Simulation summary

H-terminated Si(100)-(2×1) (one H per dimer atom), band of the rock of CH3 bonded to C (mixed with the skeletal bend at Mo bonded to three N and Si; skeletal bend at C bonded to three C and N; the 4th highest in wavenumber of 5 such; one mode per cell) at the reacting site after the step Si-H* + Mo(NtBu)2(NMe2)2 → Si-Mo(NtBu)2(NMe2)* + HNMe2, 1.2 nm² per periodic cell | rev-vdW-DF2 (remark: not checked against measurements; the product may have lower forms) | integrated IR absorption intensity per cell, polarised along the surface normal: 0.0 km/mol
α-cristobalite SiO₂(101) surface with 4.9 single silanol groups per nm², band of the O-H stretch of hydrogen-bonded OH bonded to Si (the lower in wavenumber of 2 such; one mode per cell) at the reacting site after the step O-SiMe3* + SiH(NMe2)3 → O-SiH(NMe2)2* + SiMe3(NMe2) (earlier: SiMe3(NMe2) binds at O-H and loses NMe2 as HNMe2), 1.6 nm² per periodic cell | PBEsol (remark: not checked against measurements; the product may have lower forms; rough, from few k-points) | sum of the two in-plane components of the infrared intensity per cell: 1900 km/mol